Computed values

- Ag2NiF4 (Pbam): hybrid DFT (HSE06) (remark: the magnetic order is undecided) largest atom-resolved magnetic moment 1.75 μB, magnetisation μ0M 0.00 T, energy of the lowest non-ferromagnetic order relative to the ferromagnetic state 0.0 meV per magnetic atom